Formula; Case; Theory; Remark; Trap level Et(0/-2) referenced to EV of orthorhombic Hf0.5Zr0.5O2 [eV]; EC − ε(0/-2) for orthorhombic Hf0.5Zr0.5O2 [eV]; E(0/-2) − EV, with EV of amorphous SiO2 [eV]; Depth of the (0/-2) defect level below the conduction band edge of amorphous SiO2 [eV]
O interstitial near the o-Hf0.5Zr0.5O2(100)/a-SiO2 interface; depth 1.3 Å in amorphous SiO2 measured from interface 1, bonds to 1 O and 1 Si in the 0 charge state and to 1 Hf and 1 Si in the -2 state; HSE06; "one site in one model; this method missed its lab check"; 2.19; 3.38; 2.72; 4.75